InGaAl2Sb3As (Cm) | optB88-vdW (remark: doubtful: it includes the strain energy of another functional's geometry) | ΔE_f: -0.02 eV/atom
Heusler TiCu2Al | vdW-DF2 (remark: without LO-TO splitting) | highest Γ-point phonon frequency: 247 1/cm
RbLi2SbBr6 (R-3), +0.8% biaxial strain in the (0001) plane | HSE06 | calculated direct gap E_g,dir: 3.719 eV | energy relative to the unstrained structure: 0.434 meV per atom | mean in-plane stress (negative in compression): 0.244 GPa
Pd2Pt3Ag4 (Fmm2) | HSE06 | D(E) averaged from about 0.4 eV below to about 0.4 eV above E_F: 0.411 states/eV per atom | energy relative to the composition-weighted average of Pd5Ag4 and Pt5Ag4 in their I4/mmm forms: 11.90 meV per atom
Ta2Nb2CN (P-3m1) | PBEsol | ΔE_f: -0.81 eV/atom
Rb2CaMgF6 (Fm-3m) | HISS (remark: without LO-TO splitting) | highest Γ-point phonon frequency: 478 1/cm
AlBP2 (Pmc21) | r2SCAN | highest Γ-point phonon frequency of the simulation cell: 696.4 1/cm | energy relative to the composition-weighted average of BP and AlP in their P63mc forms: 223.6 meV per atom
MoRu2Co (P4/mmm) | PBEsol+SOC | calculated band gap E_g: 0.00 eV
SrYCuSe3 (Cmcm) | DD-r2SCANH | calculated band gap E_g: 2.28 eV
Sr2Ga3Al (P-6m2) | r2SCAN | phonon-limited in-plane resistivity ρ_ab at 300 K: 24.99 uOhm cm | c-axis ρ_e-ph at 300 K: 61.79 uOhm cm | λ: 0.364 | electronic MFP λ_e (T = 300 K): 7.744 nm
Ag2CdGeSe3Te (Cm) | mBJ (remark: doubtful) | hole eff. mass (directional harmonic avg.): 0.348 m₀
YAgGe (P63mc) | HSE06 | V/N: 21.1 Å^3/atom
KRb3Sr4Bi4 (I4mm), +3.6% biaxial strain in the (001) plane, other dimensions held | AK13 | calculated band gap E_g: 2.63 eV
CaCdCu4O6 (Pmm2), -1.5% biaxial strain in the (100) plane | PET-OMAD-S (machine-learned potential) | energy relative to the unstrained structure: 1.410 meV per atom | mean in-plane stress (negative in compression): -1.301 GPa
Pb4SnTe5 (I4/mmm) | GFN1-xTB (tight binding) | bulk modulus B: 97 GPa
Ag3NbSe4 (P-43m) | HSE06 | calculated band gap E_g: 2.23 eV
AuLi2Zn (F-43m) | HSEsol | D(E) averaged from about 0.2 eV below to about 0.2 eV above E_F: 0.284 states/eV per atom | mean magnitude of the group velocity on the Fermi surface: 10.78 10⁵ m/s
SnZn3Se2Te2 (R3m) | r2SCAN+rVV10 | mass density: 5.481 g/cm^3 | ⟨d_NN⟩: 2.568 Å | a-axis length: 4.111 Å | lattice constant c: 45.21 Å | average distance from the Zn site to its first coordination shell: 2.800 Å
Cd4MgS5 (R3m) | revM06 | calculated direct gap E_g,dir: 3.756 eV
Y4ZrCu (P4/mmm) | r2SCAN | mass density: 5.146 g/cm^3 | ⟨d_NN⟩: 3.159 Å | a-axis length: 3.451 Å | lattice constant c: 13.83 Å | average distance from the Y site to its first coordination shell: 3.395 Å
LiBa2AgP2 (P-6m2) | r2SCAN (remark: doubtful: two programs disagree under PBEsol) | average κ_L at 300 K: 2.562 W/mK | lattice thermal conductivity perpendicular to the c axis at 300 K: 2.753 W/mK | lattice thermal conductivity in the c direction at 300 K: 2.181 W/mK | Tr(κ_L)/3 at 300 K with zero isotopic mass variance: 2.588 W/mK
Ir2PdLi3 (Cmmm) | MS0 | D(E) averaged from about 0.2 eV below to about 0.2 eV above E_F: 0.744 states/eV per atom
Ti2Rh (I4/mmm), -3.6% biaxial strain in the (001) plane | PBEsol (remark: without LO-TO splitting) | highest Γ-point phonon frequency: 349 1/cm
ZrV3Co2 (Fmm2) | r2SCAN | D(E) averaged from about 0.4 eV below to about 0.4 eV above E_F: 1.075 states/eV per atom | highest Γ-point phonon frequency of the simulation cell: 328.9 1/cm